Simulation summary

β-Si3N4 [P63/m], Ge on Si's site next to a vacancy of N, on the N site with 3 Si neighbours at a mean 1.74 Å, net spin 1 μB at charge -2 and 0 μB at charge -3, in a metastable form at charge -2
functional: r2SCAN meta-GGA
remark: it has rearranged away from the named sites; from an extrapolated curve; such barriers missed their lab check, and real ones can be far lower
classical capture barrier from the configuration-coordinate curves (hole capture at charge -3): 1.78 eV

monoclinic HfO<sub>2</sub> [P2<sub>1</sub>/c, #14], F interstitial (F<sub>i</sub>), net spin 1 μB at charge 0 and 0 μB at charge -1, in a metastable form at charge 0
functional: DD-r²SCAN
remark: the host also self-traps holes; from an extrapolated curve; such barriers missed their lab check, and real ones can be far lower
classical capture barrier from the configuration-coordinate curves (hole capture at charge -1): 0.01 eV

β-Ga<sub>2</sub>O<sub>3</sub>, vacancy–H complex (V<sub>O</sub>–H<sub>i</sub>), on the O site with 4 Ga neighbours at a mean 2.01 Å, net spin 0 μB at charge +3 and 1 μB at charge +2, in a metastable form at charge +2
functional: HSE06 hybrid DFT
remark: one charge is never the lowest (negative U); the pair isn't bound at some charges; from an extrapolated curve; such barriers missed their lab check, and real ones can be far lower
classical capture barrier from the configuration-coordinate curves (electron capture at charge +3): 0.03 eV
Marcus capture barrier (electron capture at charge +3): 0.04 eV

wurtzite GaN [P63mc], Si on Ga's site next to a vacancy of N, net spin 1 μB at charge +3 and 0 μB at charge +2, in a metastable form at charge +2
functional: HSE06 hybrid DFT
remark: one charge is never the lowest (negative U); the pair isn't bound at some charges; from an extrapolated curve; such barriers missed their lab check, and real ones can be far lower
classical capture barrier from the configuration-coordinate curves (electron capture at charge +3): 0.95 eV

quartz (SiO<sub>2</sub>) [P3<sub>2</sub>21, #154], S–vacancy complex (SO–VO), net spin 0 μB at charge 0 and 1 μB at charge -1
functional: DD-r²SCAN
remark: the same atoms are lower as another defect; the carrier changes its orbital on the way; from an extrapolated curve; such barriers missed their lab check, and real ones can be far lower
classical capture barrier from the configuration-coordinate curves (electron capture at charge 0): 0.04 eV

Si, Al interstitial (Al<sub>i</sub>), net spin 1 μB at charge +2 and 0 μB at charge +1
functional: r2SCAN meta-GGA
remark: one charge would lose its carrier to a band; such barriers missed their lab check, and real ones can be far lower
classical capture barrier from the configuration-coordinate curves (hole capture at charge +1): 0.03 eV
Marcus capture barrier (hole capture at charge +1): 0.03 eV

InGaZnO<sub>4</sub> [P2/m, #10], Co incorporated on the Ga sublattice (CoGa), with its cations ordered, net spin 3 μB at charge +1 and 4 μB at charge 0
functional: HISS
remark: the spin is unsure; a lower electronic state was found; such barriers missed their lab check, and real ones can be far lower
classical capture barrier from the configuration-coordinate curves (electron capture at charge +1): 0.96 eV
Marcus capture barrier (electron capture at charge +1): 1.52 eV
classical capture barrier from the configuration-coordinate curves (hole capture at charge 0): 0.04 eV
Marcus capture barrier (hole capture at charge 0): 0.06 eV

4H-SiC [P63mc], vacancy of C next to a vacancy of C, on the quasi-cubic site of C and the quasi-cubic site of C, net spin 0 μB at charge 0 and 1 μB at charge -1
functional: DD-r²SCAN
remark: from an extrapolated curve; such barriers missed their lab check, and real ones can be far lower
classical capture barrier from the configuration-coordinate curves (electron capture at charge 0): 0.24 eV

alpha-Al2O3 [R-3c], interstitial C, net spin 0 μB at charge +2 and 1 μB at charge +1, in a metastable form at charge +2
functional: r2SCAN meta-GGA
remark: the same atoms are lower as another defect; one charge is never the lowest (negative U); from an extrapolated curve; such barriers missed their lab check, and real ones can be far lower
classical capture barrier from the configuration-coordinate curves (electron capture at charge +2): 0.03 eV

AlN, Si incorporated on the N sublattice (SiN), net spin 1 μB at charge 0 and 0 μB at charge -1
functional: r2SCAN meta-GGA
remark: from an extrapolated curve; such barriers missed their lab check, and real ones can be far lower
classical capture barrier from the configuration-coordinate curves (hole capture at charge -1): 1.32 eV

monoclinic ZrO2 [P21/c], Mo on Zr's site, net spin 1 μB at charge +1 and 2 μB at charge 0
functional: DD-r²SCAN
remark: the host also self-traps holes; from an extrapolated curve; such barriers missed their lab check, and real ones can be far lower
classical capture barrier from the configuration-coordinate curves (hole capture at charge 0): 1.16 eV